| Compound | Space group | Functional | Remark | ω_max(Γ) [cm⁻¹] |
|---|---|---|---|---|
| tetragonal Y2Sc5InN8 | P4/mmm | PET-MAD-S 1.6 (machine-learned potential) | without LO-TO splitting | 625 |
| SrMn3V4O12 | Im-3 | MACE-MPA-0 (machine-learned potential) | without LO-TO splitting | 418 |